| Formula | Space group | Functional | Result |
|---|---|---|---|
| BaSe2C2N2 | C2/c | r²SCAN | optical permittivity ε_opt 3.50 |
| RbAuTe | Pmma | r²SCAN | optical permittivity ε_opt 5.77; min. optical phonon freq. (Γ point) 36 cm-1; highest optical phonon frequency for q → 0 including the nonanalytic term 204 cm-1 |
| Nb2Na2Si3O12 | P2_13 | r²SCAN | optical permittivity ε_opt 3.28; lowest optic-mode frequency ω_opt,min -31 cm-1; highest optical phonon frequency for q → 0 including the nonanalytic term 1140 cm-1 |
| Hf2PoO6 | P-31m | r²SCAN | optical permittivity ε_opt 5.39; min. optical phonon freq. (Γ point) 70 cm-1; highest optical phonon frequency for q → 0 including the nonanalytic term 684 cm-1; wavenumber span over which the real part of the dielectric function ε1 is negative, within 30 to 330 cm⁻¹ 65 cm-1; frequency of the softest polar mode 100 cm-1 |
| TiO(C2O4) | Imm2 | r²SCAN | optical permittivity ε_opt 3.34 |
| calcite-type MgCO3 | - | HSE06 | optical permittivity ε_opt 2.61; min. optical phonon freq. (Γ point) 210 cm-1; highest optical phonon frequency for q → 0 including the nonanalytic term 1648 cm-1 |
| Ti2NdLiO6 | Pmc2_1 | GGA-PBEsol | optical permittivity ε_opt 5.70; min. optical phonon freq. (Γ point) 122 cm-1; highest optical phonon frequency for q → 0 including the nonanalytic term 855 cm-1; mean infrared-active phonon frequency 218 cm-1 |
| AuNaTe | Cmcm | HSE06 | optical permittivity ε_opt 5.72; min. optical phonon freq. (Γ point) -18 cm-1; highest optical phonon frequency for q → 0 including the nonanalytic term 197 cm-1 |
| PbCaLi2F6 | Fm-3m | HSE06 | optical permittivity ε_opt 2.79; min. optical phonon freq. (Γ point) -169 cm-1; highest optical phonon frequency for q → 0 including the nonanalytic term 572 cm-1 |
| In2MgSe4 | Imma | r²SCAN | optical permittivity ε_opt 8.08 |
| Ag3BrCl2 | P-3m1 | r²SCAN | optical permittivity ε_opt 4.78; lowest optic-mode frequency ω_opt,min 39 cm-1; highest optical phonon frequency for q → 0 including the nonanalytic term 187 cm-1; vibrational frequency of silver moving in phase with its own copies 72 cm-1 |
| KGe5As5P2 | C2/m | r²SCAN | optical permittivity ε_opt 10.70 |
| ZrK2As2O6 | R-3m | HSE06 | optical permittivity ε_opt 3.30; min. optical phonon freq. (Γ point) 47 cm-1; highest optical phonon frequency for q → 0 including the nonanalytic term 784 cm-1 |
| PdSiS | Pca2_1 | r²SCAN | optical permittivity ε_opt 17.19 |
| MoHgO4 | C2/c | r²SCAN | optical permittivity ε_opt 5.02 |
| arsenopyrite-type FeAsTe | - | r²SCAN | optical permittivity ε_opt 21.35; lowest optic-mode frequency ω_opt,min 103 cm-1; highest optical phonon frequency for q → 0 including the nonanalytic term 353 cm-1; maximum refractive index n over all polarization directions 4.73; mean Born effective charge Z* of iron -5.57 e |
| Ba3Ti3O12B2 | P31m | r²SCAN | optical permittivity ε_opt 4.33; min. optical phonon freq. (Γ point) 73 cm-1; highest optical phonon frequency for q → 0 including the nonanalytic term 1375 cm-1; mean infrared-active phonon frequency 136 cm-1 |
| BaPb2F6 | P-3m1 | r²SCAN | optical permittivity ε_opt 2.85; min. optical phonon freq. (Γ point) 39 cm-1; highest optical phonon frequency for q → 0 including the nonanalytic term 336 cm-1; mean infrared-active phonon frequency 81 cm-1 |
| Li7TaO6 | R3 | r²SCAN | optical permittivity ε_opt 3.24; min. optical phonon freq. (Γ point) 189 cm-1; highest optical phonon frequency for q → 0 including the nonanalytic term 797 cm-1 |
| Bi2YSe4Cl | C2/m | r²SCAN | optical permittivity ε_opt 9.08 |
| rhombohedral KAsF6 | - | r²SCAN | optical permittivity ε_opt 1.85; min. optical phonon freq. (Γ point) 56 cm-1; highest optical phonon frequency for q → 0 including the nonanalytic term 737 cm-1 |
| thortveitite-type Ca2As2O7 | - | r²SCAN | optical permittivity ε_opt 2.89; min. optical phonon freq. (Γ point) -59 cm-1; highest optical phonon frequency for q → 0 including the nonanalytic term 981 cm-1 |
| RbNa2B3O6 | C2/c | r²SCAN | optical permittivity ε_opt 2.32; lowest optic-mode frequency ω_opt,min 41 cm-1; highest optical phonon frequency for q → 0 including the nonanalytic term 1560 cm-1; dielectric factor 1/ε∞ − 1/ε0 in the Fröhlich coupling 0.311 |
| Ti2AgNdO6 | R32 | r²SCAN | optical permittivity ε_opt 6.61; lowest optic-mode frequency ω_opt,min -107 cm-1; highest optical phonon frequency for q → 0 including the nonanalytic term 816 cm-1; maximum refractive index n over all polarization directions 2.59; largest principal Born effective charge of Ti 7.16 e |